| crystal | space group | system | functional | remark | defect formation energy [eV] |
|---|---|---|---|---|---|
| tetragonal Bi<sub>9</sub>La<sub>2</sub>Ca | P4/mmm, #123 | neutral B interstitial, 24-atom supercell, elemental reference states | PBEsol | - | 2.4 |
| rhombohedral Ga<sub>7</sub>P<sub>6</sub>As | R3, #146 | neutral Ga monovacancy (site 1 of 3), 28-atom supercell, elemental reference states | r2SCAN | - | 4.8 |
| Mn11Si5 | Pm-3m | neutral Si-on-Mn antisite (next to 3 Mn and 5 Si), 32-atom cell, Si-rich | PBEsol | doubtful | 0.3 |
| monoclinic Pd<sub>8</sub>YSr<sub>3</sub> | Cm, #8 | neutral Pd monovacancy (site 3 of 4), 36-atom supercell, elemental reference states | r2SCAN | - | 2.0 |
| rhombohedral CaB<sub>2</sub>SnO<sub>6</sub> | R-3, #148 | neutral H interstitial, 40-atom supercell, elemental reference states | r2SCAN+D3(BJ) | doubtful: it includes the strain energy of another functional's geometry | 2.1 |
| hexagonal Al<sub>3</sub>RuTi<sub>2</sub> | P6<sub>3</sub>/mmc, #194 | neutral H interstitial, 36-atom supercell, elemental reference states | PET-OMAD-S (machine-learned potential) | - | -0.3 |
| IrSn4 | C2/m | neutral Sn vacancy, 30-atom cell, Ir-rich | r2SCAN+SOC | doubtful: it includes the strain energy of another functional's geometry | 0.9 |
| tetragonal Pt<sub>2</sub>Ta<sub>5</sub>Ti | P-4m2, #115 | neutral Ta antisite on the Ti site, 32-atom supercell, elemental reference states | PET-OMat-S (machine-learned potential) | - | 0.2 |
| tetragonal Ru<sub>2</sub>ScGe<sub>2</sub> | I4/mmm, #139 | neutral Ru antisite on the Sc site, 25-atom supercell, elemental reference states | optB88-vdW | doubtful: it includes the strain energy of another functional's geometry | 4.0 |
| tetragonal Zn<sub>2</sub>Pt<sub>2</sub>La | P4/mmm, #123 | neutral interstitial Zn, 30-atom supercell, elemental reference states | SOGGA | doubtful: it includes the strain energy of another functional's geometry | 0.6 |
| trigonal Pb<sub>2</sub>MgSe<sub>3</sub> | P-3m1, #164 | neutral Mg monovacancy, 48-atom supercell, elemental reference states | PBEsol | - | 3.3 |
| rhombohedral Pb<sub>2</sub>NaCsBr<sub>6</sub> | R3, #146 | neutral Li interstitial, 30-atom supercell, elemental reference states | r2SCAN | - | -0.6 |
| rhombohedral TaAg<sub>3</sub>SSe<sub>3</sub> | R3m, #160 | neutral S monovacancy, 32-atom supercell, elemental reference states | HSE06 | doubtful: it includes the strain energy of another functional's geometry | 2.5 |
| cubic BiK<sub>2</sub>Rb | Fm-3m, #225 | neutral Rb antisite on the K site, 32-atom supercell, elemental reference states | vdW-DF3-opt1 | - | 0.1 |
| hexagonal Ti<sub>6</sub>BP<sub>2</sub> | P-62m, #189 | neutral P monovacancy, 27-atom supercell, elemental reference states | r2SCAN | - | 5.2 |
| trigonal SiGe | P3m1, #156 | neutral Ge antisite on the Si site, 36-atom cell, Si-rich growth conditions | MS2 | doubtful: it includes the strain energy of another functional's geometry | -0.1 |